Simulation summary

formula  symmetry  system  theory  remark  result
monoclinic AlNbO4  C2/m  +0.8% uniaxial strain along [010]  r2SCAN+rVV10  doubtful  electron effective mass 1.33 electron masses
SrFeBi2O6  R3  +3% uniaxial strain along [0001], other dimensions held  B1WC  -  largest spin moment on one atom 4.086 μB